First-principles data

When the reaction Si-Si + CH3OH → Si-OCH3 + H-Si of one molecule with one Si-Si bond in amorphous hydrogenated silicon with 10 at.% hydrogen content (simulated as H12Si108) (at one 2.36 Å bond picked as typical, with the attacked Si bonded to 4 Si, and the leaving Si to 4 Si at angles of 88°, 102° and 111° to the bond) is calculated with transition-state theory on r2SCAN+rVV10 (remark: not checked against measurements; a learned potential made the glass; the highest of 3 saddles; no tunnelling or back reaction), the decadic logarithm of the kinetic prefactor in s⁻¹ with the zero-point vibrational term at 25 °C is 14.5, the log10(k/s⁻¹) at 400 °C, with the molecule already next to the bond is -9.5, the decadic logarithm of the kinetic prefactor in s⁻¹ with the zero-point vibrational term at 400 °C is 13.1, the log10(k/s⁻¹) at 900 °C, with the molecule already next to the bond is -0.3 and the decadic logarithm of the kinetic prefactor in s⁻¹ with the zero-point vibrational term at 900 °C is 12.6.